Simulation summary

Crystal & Symmetry & System & Theory & Remark & Result & experiment \\
\hline
SnSi$_{11}$ & P$\bar{4}$m2 & +2% (001) biaxial strain & PET-OMat-S (machine-learned potential) & - & lowest optical phonon at the zone centre (negative if imaginary) 69.07 cm⁻¹ & - \\
ZnAu$_3$ & R$\bar{3}$m & - & PET-OMat-S (machine-learned potential) & - & lowest optical phonon at the zone centre (negative if imaginary) 40.81 cm⁻¹ & - \\
AlTiNd$_2$O$_6$ & P4/mmm & - & MACE-MPA-0 (machine-learned potential) & not the ground state & lowest optical phonon at the zone centre (negative if imaginary) 11.32 cm⁻¹ & - \\
Co3PtNi4Si4 & Pm & - & SevenNet-0 (machine-learned potential) & - & lowest optical phonon at the zone centre (negative if imaginary) 73.57 cm⁻¹ & - \\
Al$_3$NiPt & P3m1 & - & PET-OMat-S (machine-learned potential) & - & lowest optical phonon at the zone centre (negative if imaginary) 142.2 cm⁻¹ & - \\
Al$_4$As$_3$Sb & Pmm2 & - & LDA & - & lowest optical phonon at the zone centre (negative if imaginary) 68.63 cm⁻¹ & - \\
In$_2$Ba$_3$O$_5$F$_2$ & I4/mmm & - & PBEsol & - & lowest optical phonon at the zone centre (negative if imaginary) 39.93 cm⁻¹ & - \\
Ga4TeSeS2 & P3m1 & -1% uniaxial strain along [1-100] & PBE+D3(BJ) & - & lowest optical phonon at the zone centre (negative if imaginary) 22.99 cm⁻¹ & - \\
SnSiGe$_2$ & I$\bar{4}$2d & under uniaxial strain of +2% in the [001] direction, other dimensions fixed & GFN1-xTB (tight binding) & - & lowest optical phonon at the zone centre (negative if imaginary) 47.57 cm⁻¹ & - \\
SiO$_2$ (silica) & Pna2$_1$ & uniaxially strained by -0.8% along [001] & non-SCC DFTB (tight binding) & - & lowest optical phonon at the zone centre (negative if imaginary) 100.5 cm⁻¹ & - \\
SiGe$_9$ & Imm2 & - & GFN1-xTB (tight binding) & - & lowest optical phonon at the zone centre (negative if imaginary) 55.53 cm⁻¹ & - \\
Ti (titanium) & P6/mmm & +3% biaxial strain in (10$\bar{1}$0), no Poisson relaxation & PET-OMAD-S (machine-learned potential) & - & lowest optical phonon at the zone centre (negative if imaginary) 111.4 cm⁻¹ & - \\
Al$_2$GeSiO$_7$ & Cm & - & MACE-MPA-0 (machine-learned potential) & - & lowest optical phonon at the zone centre (negative if imaginary) 43.73 cm⁻¹ & - \\
wurtzite SiGe & P6$_3$mc & uniaxially strained by +1.2% along [11$\bar{2}$0] & PET-OMAD-S (machine-learned potential) & - & lowest optical phonon at the zone centre (negative if imaginary) 68.49 cm⁻¹ & - \\
PdCo$_2$Ge & Fm$\bar{3}$m & - & PBE & - & lowest optical phonon at the zone centre (negative if imaginary) 161.6 cm⁻¹ & - \\
ZnMgO$_2$ & R$\bar{3}$m & under uniaxial strain of -2.25% in the [0001] direction, other dimensions fixed & PBEsol & - & lowest optical phonon at the zone centre (negative if imaginary) 179.0 cm⁻¹; mean electronic relative permittivity 3.984 & - \\
Sn$_2$GeSi & R3m & at a pressure of 1.5 GPa & PET-OMAD-S (machine-learned potential) & - & lowest optical phonon at the zone centre (negative if imaginary) 37.83 cm⁻¹ & - \\
Ga3AlN4 & P-4m2 & - & PET-OMAD-S (machine-learned potential) & - & lowest optical phonon at the zone centre (negative if imaginary) 144.2 cm⁻¹ & - \\
Pb$_3$C$_2$Ge & P3m1 & - & MACE-MPA-0 (machine-learned potential) & - & lowest optical phonon at the zone centre (negative if imaginary) 32.74 cm⁻¹ & - \\
AlCsS$_2$ & Fd$\bar{3}$m & - & PBEsol & - & lowest optical phonon at the zone centre (negative if imaginary) -136.6 cm⁻¹; mean electronic relative permittivity 3.925; long-wavelength refractive index (mean over directions) 1.981; birefringence (extraordinary less ordinary index) 0.000 & - \\
BCT-zinc oxide & - & - & BLYP & - & lowest optical phonon at the zone centre (negative if imaginary) -26.50 cm⁻¹ & - \\
TiO$_2$ (titanium dioxide) & P4$_2$/mnm & at the lattice parameters of GeO$_2$ & PBE & - & lowest optical phonon at the zone centre (negative if imaginary) 15.24 cm⁻¹; mean electronic relative permittivity 7.799; long-wavelength refractive index (mean over directions) 2.793 & unstrained TiO2 (rutile, P42/mnm): electronic permittivity = 7 (single crystal, direction not clearly stated), refractive index = 2.616 (at 589 nm, lower of two principal indices) \\
MnKRbF$_4$ & I4mm & - & SevenNet-0+D3(BJ) (machine-learned potential) & - & lowest optical phonon at the zone centre (negative if imaginary) 76.56 cm⁻¹ & - \\
TiHfSe$_4$ & P$\bar{4}$m2 & - & PBE & - & lowest optical phonon at the zone centre (negative if imaginary) -87.42 cm⁻¹ & - \\
Cd5S2SeTe2 & R3m & -2.25% uniaxial strain along [0001] & r2SCAN & - & lowest optical phonon at the zone centre (negative if imaginary) 20.57 cm⁻¹ & - \\
zincblende zinc selenide & F$\bar{4}$3m & +3% (001) biaxial strain & Stillinger-Weber (force field) & - & lowest optical phonon at the zone centre (negative if imaginary) 325.2 cm⁻¹ & - \\
Sb$_2$Se$_2$Te & - & isolated sheet, under an in-plane biaxial strain of -3% & r2SCAN & - & lowest optical phonon at the zone centre (negative if imaginary) 54.31 cm⁻¹ & - \\
Ti$_2$Ni & Fm$\bar{3}$m & at the lattice parameters of NiCu$_2$ & EAM (force field) & - & lowest optical phonon at the zone centre (negative if imaginary) 341.8 cm⁻¹ & - \\
Hg$_7$S$_6$Se & R3m & - & Stillinger-Weber (force field) & - & lowest optical phonon at the zone centre (negative if imaginary) 22.19 cm⁻¹ & - \\
hexagonal close-packed cadmium & - & -2% (0001) biaxial strain & MACE-MPA-0 (machine-learned potential) & - & lowest optical phonon at the zone centre (negative if imaginary) 29.75 cm⁻¹ & - \\
Ga$_2$TeSe & R3m & at a pressure of 3 GPa & PBEsol+D3 & - & lowest optical phonon at the zone centre (negative if imaginary) 50.82 cm⁻¹ & - \\
InGaSe2 & P-6m2 & - & PBE+D3(BJ) & - & lowest optical phonon at the zone centre (negative if imaginary) 23.97 cm⁻¹ & - \\